First-principles data

According to PET-MAD-S 1.6 (machine-learned potential), cubic Pb2Ge (Fm-3m) (remark: without LO-TO splitting) has a top zone-centre optical mode of 91 cm-1.

According to LDA, tetragonal FeCoB2 (I-4m2) (under biaxial strain of -0.75% in the (001) plane) has a net magnetic moment μ of 0.37 μB/atom.